1. MgBeCd4Se2Te4 (C2), +1% uniaxial strain along [010]: PBE0 computed band gap 2.4 eV
2. tetragonal PtTi2V (P4/mmm, #123), in the Hf2VPt lattice: r2SCAN resistivity times mean free path, ρλ (in the basal plane) 7.204 10⁻¹⁶ Ω m², resistivity times mean free path, ρλ (along c) 15.43 10⁻¹⁶ Ω m²
3. Ba4N2HBr (R-3m), +1.5% biaxial strain in the (0001) plane, other dimensions held: PBEsol energy relative to the unstrained cell 3.347 meV/atom, mean in-plane stress, positive in tension 1.361 GPa
4. trigonal Ga3InP3Sb (P3m1, #156), under an applied pressure of 1 GPa: PBEsol (remark: without LO-TO splitting) highest zone-center phonon frequency 367 cm⁻¹